Calculated properties

We ran LAK on r2SCAN geometries on a Ga atom (bonded to 5 O; 2.93 Å from the defect) at interstitial H (charge -1; as H on metal; nearest metals Zn at 1.7 Å, Ga at 1.8 Å, Zn at 2.7 Å, Ga at 2.9 Å and Zn at 3.0 Å) in InGaZnO4 with an amorphous structure (remark: such values missed their lab check; a learned potential made the glass; usually not the lowest form at this charge) and found that its quadrupole coupling C_Q of ⁷¹Ga is 16.1 MHz.